First-principles data

Formula, System, Theory, Remark, Result
antipolar orthorhombic Pbca ZrO2 with 1.56% uncompensated O vacancies on the O sites, "pseudomorphic to the polar phase's (001) plane biaxially strained by 0%, adopting its own minimum-energy orientation, Zr32O63 cell", r2SCAN+rVV10, -, volume per cation 33.56 Å³; mean in-plane stress (tensile positive) -0.1 GPa
polar orthorhombic ZrO2 with Ti substituting for 12.5% of the cations, "(111)-oriented film at +2% biaxial strain, single Zr28Ti4O64 special quasirandom structure, lowest unconstrained polarization-switching path found for 32 formula units", r2SCAN+rVV10, the polar phase is strongly distorted, volume per cation at the transition state 33.95 Å³; theoretical band-gap energy (at the transition state) 3.5 eV